Calculated properties

- Hf3BN2 (Immm), (010) surface: DFT-r2SCAN (remark: on (010), next to B and Hf, at a higher saddle than the lowest, with the bond at 1.30 Å) transition-state energy for splitting N2 in r2SCAN 0.919 eV